Calculations on beryllium- and hafnium-codoped wurtzite GaN, with 16.7% and 16.7% of cation sites occupied, respectively (0 GPa, Ga32Be8Hf8N48 quasirandom supercell, single configuration) with r2SCAN+rVV10 (remark: not checked against measurements) yield a √(C33^D/ρ) of 6.81 km/s.
With HSE, we obtain for wurtzite ZnS with 33.3% Ca on the cation sublattice (0 GPa, Zn32Ca16S48 quasirandom supercell, single configuration) (remark: not checked against measurements) a √(C33^D/ρ) of 4.77 km/s.
With r2SCAN+rVV10, we obtain for w-ZnO with 2.08% Sn and 2.08% compensating vacancies on the cation sublattice (0 GPa, Zn46SnO48 quasirandom supercell, single configuration) (remark: not checked against measurements) a √(C33^D/ρ) of 6.13 km/s.
Calculations on calcium- and zirconium-codoped wurtzite GaN, with 16.7% and 16.7% of cation sites occupied, respectively ((0001) film, -2% epitaxial strain, one Ga32Ca8Zr8N48 SQS supercell) with DFT-LDA (remark: not checked against measurements) yield a √(C33^D/ρ) of 6.95 km/s.